First-principles data

PET-MAD-S 1.6 (machine-learned potential) gives Li₃PdGa₃Sn₂ in P6̄2m a mean atomic volume of 17.9 Å³ per atom.
PBEsol gives Pb2SnHg2Se5 in R3m a ΔEf of -0.35 eV per atom.